monoclinic hafnium(IV) oxide, Ti–Al defect pair (Ti(Hf)–Al(Hf)), charge 0, spin 1/2, about C1 symmetry, nucleus: O with 3 Hf at 2.02 to 2.16 Å, 2.97 Å from the atom with the most spin by HSE (remark: a lower, rearranged state exists) -> net p spin on the atom (in its PAW sphere) 0.018 electrons